formula  space group  theory  computed band gap [eV]
Au4P2S6  C2, no. 5  optB86b-vdW  0.8